DFT results

We ran ωB97X-D3(BJ) on gaseous SiH(NMe2)3 (name: tris(dimethylamino)silane (3DMAS)) and found that its zero point energy (ZPE) is 7.060 eV. We ran ωB97X-D3(BJ) on gaseous SiOI2⁻ (doublet, anion of: diiodooxosilicon) and found that its zero point energy (ZPE) is 0.138 eV.